{"formula": "ScSbSe", "sg": "P4/nmm", "case": "uniaxially strained by +3% along [001]", "xc": "HSE06", "calculated band-gap energy [eV]": 0.0}